First-principles data

| formula | symmetry | case | functional | remark | result |
|---|---|---|---|---|---|
| monoclinic HfO2 | P21/c | In on Hf's site next to Zr on Hf's site, charge 0, spin 1/2, about C1 symmetry, nucleus: In with 7 O at 2.09 to 2.49 Å, part of the defect, 2.49 Å from the atom with the most spin | DD-PBE0 on HSE06 geometries | - | quadrupole coupling eQVzz/h of ¹¹⁵In 164 MHz; net spin on the atom (in its Voronoi cell) 0.001 electrons |
| reactant complex for gas-phase oxidative addition of HBr to Ru(CO)4 to give RuHBr(CO)4 | - | singlet spin state | r2SCAN-D4//ωB97X-D3(BJ) | not checked against measurements | enthalpy at 298 K relative to the separated reactants -31.2 kJ/mol |
| zinc-blende Si0.5Ge0.5 | F-43m | nickel substitutional on silicon, ordered alloy, charge state -1, S = 1/2, approximately Cs symmetry | PBEsol on HSE06 geometries | not the lowest state that a search found; not HSE06's ground state | net spin on all the Ge atoms 0.36 electrons; net spin on all the Ni atoms 0.35 electrons; net spin on all the Si atoms 0.28 electrons |
| dissociation of adsorbed CH3CH2I into adsorbed CH3CHI and H on N(CH3)2-precovered Mo(110) (4.5 N(CH3)2 per nm²) | - | simulation cell of 1.12 nm² in the surface plane | optB88-vdW//rev-vdW-DF2 | the same calculation in rev-vdW-DF2 missed its lab check on clean surfaces' barriers; the layer rearranges into a higher form than its reference, and a lower one may exist; a reactant or product has no intact minimum; further bonds break past the saddle | energy of the transition state relative to the gas-phase reactant 1.31 eV |
| AlN | - | carbon substitutional on nitrogen complexed with a gallium substitutional on aluminum, charge +1, spin 1, about C1 symmetry, nucleus: Al with 3 N at 1.85 Å and 1 C at 2.15 Å, 2.15 Å from the atom with the most spin | HSE06 | the isotropic part lacks core polarization | principal ²⁷Al hyperfine value (smallest in size) 2.65 MHz; principal ²⁷Al hyperfine value (middle in size) -20.0 MHz; principal ²⁷Al hyperfine value (largest in size) -20.0 MHz |
| (101) surface of α-cristobalite SiO2 with 4.9 Q³ silanols/nm² | - | gain peak (mostly the O-H stretch of OH bonded to Si; the lower in wavenumber of 2 such) in the infrared difference spectrum (after less before, reacting groups only, field normal to the surface, 20 cm-1 line width) of the step O-SiMe3* + Al2Me6 → O-Al2Me5* + SiMe4 (earlier: SiMe3(NMe2) binds at O-H and loses NMe2 as HNMe2), lateral cell size 1.6 nm² | r2SCAN+rVV10 | not checked against measurements; the product may have lower forms | infrared intensity gained (per cell, as that of one line of the same height) 22 km/mol |
| RuSi | Pm-3m | under (110)[1-11] shear, all other stress components relaxed | r2SCAN | past the first instability in r2SCAN | volume change (at 14% shear strain) 1.6 %; volume change (at 17.5% shear strain) 2.3 %; volume change (at 19.8% shear strain) 2.8 %; volume change (at 21% shear strain) 3.1 %; volume change (at 22.8% shear strain) 3.4 %; volume change (at 24.5% shear strain) 3.8 % |
| alpha-Al2O3 | - | hafnium substitutional on aluminum complexed with a vacancy on the aluminum sublattice, charge +1, spin 3/2, about C1 symmetry, nucleus: O with 4 Al at 1.85 to 2.09 Å, 2.31 Å from the atom with the most spin | HSE06 | the ground state is unsure | principal ¹⁷O hyperfine value (smallest in size) -2.92 MHz; principal ¹⁷O hyperfine value (middle in size) -3.00 MHz; principal ¹⁷O hyperfine value (largest in size) -26.4 MHz; core-polarization part of the isotropic ¹⁷O hyperfine coupling 6.36 MHz |
| the reaction Ta(CH3)3Cl2* → Ta(CH3)2Cl2* + CH3* on Al-terminated Al3Ta(110) precovered with 7.2 CH3 per nm² | - | 1.4 nm² cell | RPBE//rev-vdW-DF2 | the layer has a lower arrangement that the search missed; the barrier may be too high, as the path starts above the reactants' lowest state; the layer rearranges into a higher form than its reference, and a lower one may exist; a lower path may have been missed; only an estimate, as no saddle converged; DFT didn't follow the whole path | energy of the transition state relative to the gas-phase reactant 2.07 eV |
| amorphous InGaZnO_x (In/Ga/Zn molar ratio 1/2/1) | - | O atom (neighbours Ga at 1.83 Å (which has 4 O), Ga at 1.90 Å (5 O), Zn at 1.92 Å (4 O)), pristine, quenched model 5, 1 eV broadening, energies calibrated against the measured ZnO peak | r2SCAN with a full core hole | such values missed their lab check; a learned potential made the glass | onset of the O K-edge absorption (where the cross-section reaches 0.25 Mb) 532.44 eV; centroid of the O K-edge absorption (over 528 to 548 eV) 538.97 eV; peak energy of the O K-edge absorption (1st of 3 peaks) 534.4 eV; peak energy of the O K-edge absorption (2nd of 3 peaks) 538.3 eV; peak energy of the O K-edge absorption (3rd of 3 peaks) 545.8 eV |
| wurtzite BeO with Zn on 25% of the cation sites | - | stress-free, one quasi-random Be36Zn12O48 cell, single domain | HSE06 | not checked against measurements | piezoelectric constant d33 2.0 pm/V; piezoelectric constant d31 -1.1 pm/V; piezoelectric constant d15 -1.4 pm/V; piezoelectric constant d33,f of a clamped film (along c) 1.39 pm/V |
| elementary step Si2H6* → SiH3SiH2* + H* on the Co/Si-terminated CoSi(100) surface precovered by 0.6 iPr-dad nm⁻² | - | 1.56 nm² cell, iPr-dad: 1,4-diisopropyl-1,4-diazabutadiene | r2SCAN+rVV10//rev-vdW-DF2 | the same calculation in rev-vdW-DF2 missed its lab check on clean surfaces' barriers; the slab's lower magnetic state isn't used | reverse activation barrier from the separately adsorbed products 1.08 eV; energy of the transition state relative to the gas-phase reactant -2.47 eV |
| bixbyite In2O3 | - | cadmium substitutional on indium, on In bonded to 6 O at 2.19 Å on average, magnetization 2 μB per cell at charge +1 and 1 μB per cell at charge 0 | HISS | the same atoms are lower as another defect; the carrier changes its orbital on the way; the host also self-traps holes; such barriers missed their lab check, and real ones can be far lower | Marcus capture barrier (hole capture at charge 0) 0.00 eV |
| RuTi | Pm-3m | vacancy-mediated migration of palladium, Ti-site substitutional–vacancy pair, vacancy also on the Ti site | RPBE on r2SCAN geometries | not checked against measurements; an upper bound; activation energies built on it missed their lab check | migration barrier (in all three dimensions) 2.38 eV; top of the highest hop in which the guest moves (above the lowest guest-vacancy pair) 2.31 eV |
| the aqueous cleavage of the Si-H bond of Si(OH)-H on an edge of a ten-atom cage cut from silicon and capped with H, as on a (100) face (a cluster model of silicon) by F⁻ with NH4⁺ | - | 3 further explicit waters, etchant at 1 mol/L, its parts already together, associative path | ωB97M-V/C-PCM//B3LYP-D4 | this method missed its lab check | Gibbs energy barrier at 25 °C (largest rise from the reactants or any minimum reached first) 73.8 kJ/mol; log10 of the Eyring rate per bond in s⁻¹ (25 °C, 1 mol/L of preassociated etchant) -0.1 |
| Ge | Fd-3m | silver interstitial at the 30° Shockley partial, Burgers vector 1/6⟨112⟩, line along ⟨110⟩, glide plane (111), core structure: glide set, with its core atoms paired along the line, one defect per 16.1 Å of line | r2SCAN | - | distance from Ag to its nearest atom (in the bulk, charge +1) 2.60 Å; Löwdin charge of Ag (in the bulk, charge +1) 0.84 e |
| Si-O bond-breaking step in wet etching of Ti silicate by aqueous H3PO4 (cluster model SiF3-OTi(OH)3) | - | 1 M etchant, 3 more waters treated explicitly, associative channel | r2SCAN-D4/SMD//B3LYP-D4 | this method missed its lab check; includes the metal's uptake of water; the metal may hold too few waters; forms with a further bridge, which can be much lower, were left out | Gibbs energy of the reactant complex relative to the separated reactants (25 °C) -2.0 kJ/mol; Gibbs energy of the first transition state relative to the separated reactants (Si-O forms, 25 °C) 9.2 kJ/mol; Gibbs energy of the first intermediate relative to the separated reactants (adduct, 25 °C) -16.2 kJ/mol; Gibbs energy of the second transition state relative to the separated reactants (2 H transfers, 25 °C) 22.6 kJ/mol; Gibbs energy of the second intermediate relative to the separated reactants (adduct, 25 °C) 14.5 kJ/mol; Gibbs energy of the product complex relative to the separated reactants (25 °C) 13.1 kJ/mol |
| NH3* → NH2* + H* on Ru(0001) with 1.9 Me-amd per nm² | - | 1.59 nm² cell, Me-amd: N,N'-dimethylacetamidinate | harmonic transition-state theory on RPBE//rev-vdW-DF2 | any barrier to entering the layer is left out | log10 of the reaction probability per collision from the gas (300 °C, if the layer doesn't block it) -10.8 |
| amorphous InGaZnO4 cooled from the melt at 3 K/ps | - | O atom (bonded to 1 In, 1 Ga and 1 Zn; 2.54 Å from the defect) at an O vacancy with one H 2.2 Å away (charge -1; as H on metal; the missing O was bonded to 1 In, 1 Ga and 2 Zn; the metals nearest to the vacant site are Ga at 1.7 Å, Zn at 1.8 Å, Zn at 2.3 Å, In at 2.4 Å and Zn at 2.9 Å) | HSE06 on r2SCAN geometries | such values missed their lab check; a learned potential made the glass; metals trap two of the electrons, and in HSE06 such forms are almost never as stable as charge +1 | quadrupole coupling C_Q of ¹⁷O 5.43 MHz |
| Ta-site P in amorphous Ir45Ta55 | - | averaged over the different sites | RPBE on r2SCAN geometries | not checked against measurements; a learned potential made the glass; only 2 sites gave a value | substitution energy (against bulk P and bulk Ta) -0.37 eV |
| gaseous GeH2(py) | - | name: dihydrido(pyridine)germanium | G0W0@ωB97X-D3(BJ)//ωB97X-D3(BJ) | not checked against measurements | binding energy of occupied level 13 (counted from the highest, with levels of like energy grouped) 21.5 eV; binding energy of occupied level 14 (counted from the highest, with levels of like energy grouped) 25.1 eV; binding energy of occupied level 15 (counted from the highest, with levels of like energy grouped) 26.2 eV; binding energy of occupied level 16 (counted from the highest, with levels of like energy grouped) 30.2 eV |
| β-Si3N4(0001) with 6.0 NH2/nm² and 6.0 NH/nm² | - | band of the bend of NH bonded to two Si (mixed with the antisymmetric Si-N stretch of NH bonded to two Si; the 2nd highest in wavenumber of 3 such; one mode per cell) at the reacting site after the step N-HfCl3* + NH3 → N-HfCl2(NH2)* + HCl (earlier: HfCl4 binds at N-H and loses Cl as HCl), lateral cell size 1.5 nm² | PBEsol | not checked against measurements; the product may have lower forms | infrared intensity (per cell, field normal to the surface) 2.2 km/mol |
| amorphous Si2N2O slab with 1.7 NH2/nm², 3.4 OH/nm² and 3.4 NH/nm² on its surface | - | surface Si atom (bonded to O and 3 N, and to O of the adsorbate; 1.9 Å below the adsorbate-free surface's top heavy atom) beside intact adsorbed acetone, coverage = 0.85/nm2 | r2SCAN ΔSCF on r2SCAN+rVV10 geometries | its lab check passed, but had no case like this; one small patch, and a learned potential made the glass; the surface is metastable, as it has a lower form | core-level Si 2p3/2 binding energy (from the vacuum level of the adsorbate-free surface, calibrated to one measured line) 107.35 eV; core-level Si 2p3/2 binding-energy shift (relative to the substrate's own line) 0.69 eV; initial-state part of the Si 2p3/2 shift (relative to the substrate's own line) 0.77 eV; final-state (screening) part of the Si 2p3/2 shift (relative to the substrate's own line) -0.08 eV |
| O diffusion along the coincidence interface of Rh(111) with Si-terminated 3C-SiC(111) | - | matched at 4:3 surface cells, rotated by 30°, SiC strained by 0.7% and 0.7% | r2SCAN | this method missed its lab check; an idealized interface | segregation energy from its most stable site in bulk Rh (negative if bound) -1.93 eV |
| Co diffusion along the Σ13 (431)[-111] symmetric tilt grain boundary in fcc Cu | - | - | RPBE | the same calculation in r2SCAN missed its lab check | energy of the substitutional Co above the most stable state of Co there 0.00 eV; energy of the pair of substitutional Co and a vacancy on Cu sites above the most stable state of Co there 0.14 eV; energy of the Co interstitial or interstitialcy above the most stable state of Co there 0.12 eV |
| Mo(PF3)6 adsorbed on Mo/N-terminated β-Mo2N(001) | - | - | r2SCAN+rVV10//rev-vdW-DF2 | the same calculation in rev-vdW-DF2 missed its lab check on binding energies | harmonic free energy of adsorption at 10 Pa (200 °C) 0.46 eV |
| periodic bulk crystal of TiO2 | I41/amd | etch reaction TiO2(s) + 4 CF3COOH(g) → Ti(CF3COO)4(g) + 2 H2O(g) | rev-vdW-DF2//r2SCAN+rVV10 | only r2SCAN+rVV10 has a lab check's verdict; the last uptake includes an O atom's return to its site | overall reaction energy per atom removed 0.80 eV |
| amorphous InGaZnO_x (In/Ga/Zn molar ratio 2/3/1) | - | In atom (with a share of the trapped electrons; neighbours O at 2.17, 2.20 and 2.29 Å; nearest metal In at 2.92 Å; 4.08 Å from the defect) at an O vacancy holding one H (charge -1; as H on metal; the missing O was bonded to 2 In and 2 Ga; nearest metals Ga at 1.8 Å, In at 2.4 Å, Ga at 2.5 Å, In at 3.1 Å and In at 3.3 Å) | r2SCAN | not checked against measurements; a learned potential made the glass; it may ionize in a larger cell; metals trap two of the electrons, and in HSE06 such forms are almost never as stable as charge +1; without the cell's charged background, about 0.2 eV higher per unit of positive charge; with the core hole its sign may differ | initial-state In 1s binding-energy shift (relative to its element's mean in the defect-free film) 0.11 eV; initial-state In 1s binding-energy shift (relative to the same atom without the defect) -0.55 eV |
| a-Ga-Zn-O (cation ratio Ga:Zn = 2:1) | - | O atom (neighbours Ga at 1.84 Å (which has 4 O), Ga at 1.87 Å (4 O), Ga at 1.95 Å (5 O)), pristine, quenched model 4, 1 eV broadening, energies calibrated against the measured ZnO peak | LAK with a full core hole on r2SCAN geometries | such values missed their lab check; a learned potential made the glass | onset of the O K-edge absorption (where the cross-section reaches 0.25 Mb) 532.85 eV; centroid of the O K-edge absorption (over 528 to 548 eV) 538.95 eV; peak energy of the O K-edge absorption (1st of 2 peaks) 534.5 eV; peak energy of the O K-edge absorption (2nd of 2 peaks) 539.7 eV |
| In2O3 (Ia-3) with P on 6.25% of the In sites (1.9×10²¹ cm⁻³) | - | periodic array of neutral dopants, site beside 6 O, at the undoped r2SCAN lattice, site symmetry 2, no spin-orbit coupling | TASK on r2SCAN geometries | not checked against measurements; the host is distorted throughout the cell; the valence band edge is ill-defined | computed mean energy of the impurity band in the gap (above the valence band edge) 0.24 eV; computed bottom of the impurity band in the gap (above the valence band edge) 0.12 eV; computed top of the impurity band in the gap (above the valence band edge) 0.37 eV; filling of the impurity band in the gap 100 %; share on P of the impurity band in the gap 0.0 %; share on P's neighbors of the impurity band in the gap 67 % |
| B on Si's site near the interface of pseudomorphic Si0.75Ge0.25 on Si(001) | - | 2.1 Å into the Si0.75Ge0.25 from interface 1, at a site bonded to 4 Si, Fermi level at the VBM of Si0.75Ge0.25, against α-rhombohedral B and Si | r2SCAN | one site in one model; not checked against measurements | formation energy (charge -1) 0.71 eV |
| near-interface H interstitial in the o-Hf0.5Zr0.5O2(100)/a-Al2O3 stack | - | o-Hf0.5Zr0.5O2, d = 6.5 Å from interface 1, coordinated by 1 O for q = +1 and by 1 Hf + 1 Zr for q = -1 | HSE06 | one site in one model; a metastable level; the H stays a proton, with its electrons on the stack's own atoms; its depth differs with its charge; this method missed its lab check | transition level above valence band of orthorhombic Hf0.5Zr0.5O2 (+1/0) 5.36 eV; transition level below conduction band of orthorhombic Hf0.5Zr0.5O2 (+1/0) 0.21 eV; transition level above valence band of amorphous Al2O3 (+1/0) 5.16 eV; transition level below conduction band of amorphous Al2O3 (+1/0) 0.28 eV; transition level above valence band of orthorhombic Hf0.5Zr0.5O2 (0/-1) 2.70 eV; transition level below conduction band of orthorhombic Hf0.5Zr0.5O2 (0/-1) 2.87 eV |